First-principles data

* polar-face SiO2/4H-SiC structure with one Si atom near the interface replaced by Ti, 1.3 Å into the amorphous SiO2 from interface 2, the C face, (000-1), of 4H-SiC against SiO2, at a site bonded to 1 C + 3 O: HSE06 (remark: one site in one model; shallow levels aren't counted) stable charge across the gap of 4H-SiC 0.00 e